DFT results

## clean amorphous InGaZnO4, surface Zn atom (bonded to 3 O, and to N of the adsorbate; 1.7 Å below the adsorbate-free surface's top heavy atom) beside intact adsorbed N2O, coverage 0.86 per nm²
PBEsol ΔSCF on r²SCAN+rVV10 geometries results
remark: its lab check passed, but had no case like this; one small patch, and a learned potential made the glass; its calibration, in a metal, may not carry over
Zn 2p3/2 core-level binding energy (CLBE, from the surface's pre-adsorption vacuum level, aligned to one measured peak): 1027.69 eV

## hydroxylated w-ZnO(0001) with a bridging OH coverage of 5.6 nm⁻², surface Zn atom (bonded to 4 O, and to Cl of the adsorbate; 1.0 Å below the adsorbate-free surface's top heavy atom) beside the adsorbed product of the step O-H* + MoO2Cl2 → O-MoO2Cl* + HCl, coverage 0.92 per nm²
HSE06 ΔSCF on r²SCAN+rVV10 geometries results
remark: its lab check passed, but had no case like this; the slab has an unscreened polarization field; the slab's own field lowers the top's lines by roughly 0.2 eV against the substrate's; its calibration, in a metal, may not carry over; the product may have lower forms
Zn 2p3/2 core-level binding energy (CLBE, from the surface's pre-adsorption vacuum level, aligned to one measured peak): 1024.50 eV